Formula; System; Theory; Remark; (E_final − E_initial)/A [meV/Å^2]
GaSe-prototype InS (one layer) over a polar α-In2Se3-prototype Ga2Se3 monolayer; 1×1 on 1×1 cells, the polar layer strained to fit, as the polar layer's dipole switches from away from GaSe-type InS to toward it; optB86b-vdW; "not checked against measurements; sensitive to the choice of valence shells"; 0.74
1L-HfS2 on polar 1L-CuGaP2Se6; √3×√3 on 1×1 cells, rotated by 30°, the polar layer strained to fit, as the polar layer's dipole switches from away from HfS2 to toward it; rev-vdW-DF2; "not checked against measurements; sensitive to the choice of valence shells"; -0.67
GaSe-prototype AlTe (one layer) over a polar α-In2Se3-prototype In2S3 monolayer; 1×1 on 1×1 cells, the polar layer strained to fit, as the polar layer's dipole switches from away from GaSe-type AlTe to toward it; optB86b-vdW; "not checked against measurements; rough, as the gap is nearly or fully closed; sensitive to the choice of valence shells"; 3.02
monolayer H-WTe2 on a polar monolayer of α-In2Se3; 2×2 on √3×√3 cells, rotated by 30°, the polar layer strained to fit, as the polar layer's dipole switches from away from H-WTe2 to toward it; rev-vdW-DF2; "not checked against measurements; rough, as the gap is nearly or fully closed; sensitive to the choice of valence shells"; 2.05